Computed values

vitreous HfSiO4, reaction Hf-O + H2S → Hf-SH + H-O of one molecule with one Hf-O bond, at a typical 2.07 Å Hf–O bond (attacked Hf with CN = 6 to O, leaving O bound to 1 Si + 2 Hf, angles 100° and 141° to the bond), initial state with the molecule next to it by r2SCAN+rVV10 (remark: a learned potential made the glass) → d(Hf–O) between the attacked and leaving atoms 2.06 Å, distance of the molecule's sulfur atom from the attacked hafnium atom 2.91 Å, d(S_molecule–H_transferred) 1.33 Å, d(O_leaving–H_transferred) 4.11 Å